Simulation summary

- alpha-gallium nitride, Ca substitutional on Ga (CaGa), charge state -1, free-carrier scattering neglected, defect concentration 1 × 10²⁰ cm⁻³, directionally averaged: PBEsol (partly with r2SCAN force constants) + T-matrix and Boltzmann transport (remark: the same calculation in r2SCAN missed its lab check on dopants that give free carriers; the defect's scattering is probably a little low) lattice thermal conductivity reduction at 300 K 43 %, increase in thermal resistivity at 300 K 3.3 m K/kW
- zinc-blende silicon carbide, Zn substitutional on C (ZnC), defect conc. 1E20/cm3, q = +1, 3 unpaired e⁻, excl. free-carrier scattering: HSE06 (partly with r2SCAN force constants) + T-matrix and Boltzmann transport (remark: the same calculation in r2SCAN missed its lab check on dopants that give free carriers; the defect's scattering is probably a little low; leaves out scattering by the defect's spin or reorientation; may not be converged in the phonon mesh; from a small supercell, whose images affect the defect strongly) lattice thermal conductivity reduction at 300 K 61 %, increase in thermal resistivity at 300 K 2.8 m K/kW
- β-gallium oxide, Y substitutional on Ga (YGa), oct. Ga site, uncharged, defect conc. 1E20/cm³, direction-averaged: HSE06 (partly with r2SCAN force constants) + T-matrix and Boltzmann transport (remark: the same calculation in r2SCAN missed its lab check; probably a little high, from the phonon mesh) lattice thermal conductivity reduction at 300 K 14 %, increase in thermal resistivity at 300 K 10 m K/kW
- zinc-blende gallium arsenide [F4̄3m], Ru substitutional on Ga (RuGa), charge state +1, free-carrier scattering neglected, defect concentration 1 × 10²⁰ cm⁻³: r2SCAN + T-matrix and Boltzmann transport (remark: this method missed its lab check on dopants that give free carriers; the defect's scattering is probably a little low) lattice thermal conductivity reduction at 300 K 16 %, increase in thermal resistivity at 300 K 4.4 m K/kW